Simulation summary

O diffusion along the Σ7(321)[-111] STGB in fcc Rh
functional: RPBE
remark: the same calculation in r2SCAN missed its lab check
activation energy Q for diffusion parallel to [-111], incl. any defect formation: 0.40 eV
activation energy Q for diffusion parallel to [1-45], incl. any defect formation: 0.79 eV
minimum activation energy over directions, referenced to bulk diffusion: -0.93 eV
Qgb,min − Q_bulk + E_seg: -1.87 eV

Ni diffusion along the Σ9 (221)[1-10] symmetric tilt grain boundary in fcc Cu
functional: RPBE
remark: the same calculation in r2SCAN missed its lab check
activation energy Q for diffusion parallel to [1-10], incl. any defect formation: 0.99 eV
activation energy Q for diffusion parallel to [11-4], incl. any defect formation: 0.99 eV
minimum activation energy over directions, referenced to bulk diffusion: -0.98 eV
Qgb,min − Q_bulk + E_seg: -0.99 eV

grain boundary diffusion of C in bcc Mo along the Σ5(310)[001] symmetric tilt boundary
functional: RPBE
remark: the same calculation in r2SCAN missed its lab check
activation energy Q for diffusion parallel to [001], incl. any defect formation: 1.52 eV
activation energy Q for diffusion parallel to [1-30], incl. any defect formation: 1.52 eV
minimum activation energy over directions, referenced to bulk diffusion: 0.28 eV
Qgb,min − Q_bulk + E_seg: -1.80 eV

copper diffusion along the (10-13)[1-210] symmetric tilt grain boundary in hexagonal close-packed ruthenium
functional: RPBE
remark: the same calculation in r2SCAN missed its lab check
activation energy Q for diffusion parallel to [1-210], incl. any defect formation: 2.90 eV
activation energy Q for diffusion parallel to [30-3-2], incl. any defect formation: 4.56 eV
minimum activation energy over directions, referenced to bulk diffusion: -1.53 eV
Qgb,min − Q_bulk + E_seg: -2.09 eV

bulk diffusion of Si in fcc Al
functional: GGA-PBEsol
remark: the same calculation in r2SCAN missed its lab check
diffusion activation energy Q, including any defect formation: 1.28 eV

diffusion of C in bulk bcc W
functional: r²SCAN
remark: this method missed its lab check
diffusion activation energy Q, including any defect formation: 1.61 eV